DFT results

yttrium-doped AlN, hexagonal BN-like polymorph with planarity enforced, 33.3% cation-site doping, pinned to the wurtzite polymorph's (0001) surface mesh, biaxial in-plane strain of -3%, cation disorder from a single Al32Y16N48 SQS
functional: HSE06 on r²SCAN+rVV10 geometries
remark: not checked against measurements
energy of the highest occupied state measured from the wurtzite film's, with the anions as the common reference: 0.61 eV
ΔEc (conduction-band edge minus that of the wurtzite film, anion-referenced): -0.81 eV